Calculated properties

DFT (r2SCAN) run on Pd3Ce2Si3 (No. 59) finished: d_NN(Si–Si) = 2.38 angstrom, Pd–Si nearest-neighbor distance = 2.43 angstrom, Ce–Pd nearest-neighbor distance = 3.19 angstrom
r2SCAN+rVV10 run on Li2PuAt6 (P-31m) finished: Li–At nearest-neighbor distance = 3.08 angstrom, Pu–At nearest-neighbor distance = 3.10 angstrom
DFT (r2SCAN) run on CuMg3Si2 (No. 62) finished: Cu–Si nearest-neighbor distance = 2.32 angstrom, Mg–Si nearest-neighbor distance = 2.65 angstrom, Mg–Cu nearest-neighbor distance = 2.68 angstrom
r2SCAN+rVV10 run on N2H8SO4 (No. 62) finished: N–H nearest-neighbor distance = 1.02 angstrom, S–O nearest-neighbor distance = 1.48 angstrom
DFT (r2SCAN) run on Ca6PdIn3 (P21/m) finished: Ca–Pd nearest-neighbor distance = 2.93 angstrom, Ca–In nearest-neighbor distance = 3.14 angstrom, d_NN(In–In) = 3.19 angstrom
r2SCAN+rVV10 run on Cs3Pb2I3Br4 (Immm) finished: Pb–Br nearest-neighbor distance = 2.91 angstrom, Pb–I nearest-neighbor distance = 3.14 angstrom, Cs–Br nearest-neighbor distance = 3.51 angstrom, Cs–I nearest-neighbor distance = 3.94 angstrom
r2SCAN+U+rVV10 run on PaMnI6 (No. 12) finished: Mn–I nearest-neighbor distance = 2.90 angstrom, Pa–I nearest-neighbor distance = 2.99 angstrom
DFT (r2SCAN) run on U6ON5 (No. 12) finished: U–N nearest-neighbor distance = 2.43 angstrom, U–O nearest-neighbor distance = 2.46 angstrom
DFT (r2SCAN) run on CoNa2S2 (No. 72) finished: Co–S nearest-neighbor distance = 2.30 angstrom, Na–S nearest-neighbor distance = 2.79 angstrom
DFT (r2SCAN) run on ScNiRuGa (F-43m) finished: Ni–Ga nearest-neighbor distance = 2.64 angstrom, Sc–Ru nearest-neighbor distance = 2.64 angstrom
DFT (r2SCAN) run on BiNb3(PO4)6 (R3) finished: P–O nearest-neighbor distance = 1.49 angstrom, Nb–O nearest-neighbor distance = 1.95 angstrom, Bi–O nearest-neighbor distance = 2.30 angstrom
DFT (r2SCAN) run on PuPaCd2O8 (No. 65) finished: Pu–O nearest-neighbor distance = 1.90 angstrom, Pa–O nearest-neighbor distance = 2.01 angstrom, Cd–O nearest-neighbor distance = 2.26 angstrom
DFT (r2SCAN) run on PtLaAsO (No. 129) finished: La–O nearest-neighbor distance = 2.42 angstrom, Pt–As nearest-neighbor distance = 2.50 angstrom
r2SCAN+rVV10 run on TcBr3 (No. 193) finished: Tc–Br nearest-neighbor distance = 2.54 angstrom
r2SCAN+rVV10 run on U3K4S10 (No. 107) finished: U–S nearest-neighbor distance = 2.41 angstrom, K–S nearest-neighbor distance = 3.08 angstrom
DFT (r2SCAN) run on Al2Zn3SeS5 (No. 146) finished: Al–S nearest-neighbor distance = 2.26 angstrom, Zn–S nearest-neighbor distance = 2.34 angstrom, Zn–Se nearest-neighbor distance = 2.37 angstrom
DFT (r2SCAN) run on AlInSrF6 (No. 149) finished: Al–F nearest-neighbor distance = 1.82 angstrom, Sr–F nearest-neighbor distance = 2.41 angstrom, In–F nearest-neighbor distance = 2.78 angstrom
DFT (r2SCAN) run on KYbP2O7·2H2O (No. 14) finished: H–O nearest-neighbor distance = 0.97 angstrom, P–O nearest-neighbor distance = 1.51 angstrom, Yb–O nearest-neighbor distance = 2.21 angstrom, K–O nearest-neighbor distance = 2.67 angstrom
r2SCAN+U+rVV10 run on FeMn5MgO12 (No. 1) finished: Mn–O nearest-neighbor distance = 1.85 angstrom, Fe–O nearest-neighbor distance = 1.97 angstrom, Mg–O nearest-neighbor distance = 2.07 angstrom
r2SCAN+rVV10 run on SnCrTlTe4 (No. 6) finished: Cr–Te nearest-neighbor distance = 2.76 angstrom, Sn–Te nearest-neighbor distance = 2.93 angstrom, Tl–Te nearest-neighbor distance = 3.40 angstrom
DFT (r2SCAN) run on ZrYSbO6 (No. 163) finished: Sb–O nearest-neighbor distance = 1.99 angstrom, Zr–O nearest-neighbor distance = 2.10 angstrom, Y–O nearest-neighbor distance = 2.31 angstrom
DFT (r2SCAN) run on BiRb2TeO6 (No. 166) finished: Te–O nearest-neighbor distance = 1.94 angstrom, Bi–O nearest-neighbor distance = 2.19 angstrom, Rb–O nearest-neighbor distance = 2.86 angstrom
r2SCAN+rVV10 run on C30H22N6 (No. 2) finished: C–H nearest-neighbor distance = 1.08 angstrom, C–N nearest-neighbor distance = 1.17 angstrom, d_NN(C–C) = 1.38 angstrom
r2SCAN+rVV10 run on C18H12O4S4 (P-1) finished: C–H nearest-neighbor distance = 1.08 angstrom, C–O nearest-neighbor distance = 1.22 angstrom, d_NN(C–C) = 1.36 angstrom, C–S nearest-neighbor distance = 1.71 angstrom